Compound, Symmetry, Theory, Result
(102) Al1 Li1 Mg1 S4 Zn1 surface, I-4, r²SCAN, surface energy per unit area 0.68 J/m2
C3 Sc3 Y1, R3c, r²SCAN, K0 106 GPa